compound & space group & functional & K0 [GPa] \\
\hline
Gd2CuO4 & I4/mmm & r²SCAN+U+rVV10 & 162 \\
Ni11Mg6CuO18 & #1 & r²SCAN+U & 194 \\
Pt5Pd3Ni2 & #123 & r2SCAN & 227 \\
(C6H8ON5)(NO3) & #2 & r²SCAN+rVV10 & 23 \\